DFT results

r²SCAN+U run on AsCl3EuSr2 (P4/mmm) finished: molecular-field ordering temperature = 20 K, paramagnetic Curie–Weiss temperature = -20 K, energy width of the spin-wave spectrum = 1.5 meV, maximum magnon velocity = 1.3 km s⁻¹, minimum magnon velocity v_min = 0.10 km s⁻¹
DFT (r2SCAN) run on calcium nickel nitride Ca2NiN2 (I4/mmm) finished: molecular-field ordering temperature = 104 K, energy width of the spin-wave spectrum = 39 meV, maximum magnon velocity = 13 km s⁻¹